Calculated properties

| compound | space group | method | elastic modulus C33 [GPa] | elastic modulus C44 [GPa] | ν_VRH |
|---|---|---|---|---|---|
| V5Al3 | #119 | DFT-PBEsol | 234.1 | 95.41 | 0.340 |